First-principles data

When the point defect Zn_Si (next to 2 Ge, 3 Si and 5 W) in W3MoGe2Si6 (space group Imm2) (16.7% Zn-doped) is calculated with PBE, the density of states within about 0.4 eV of the Fermi level is 0.335 states/eV per atom.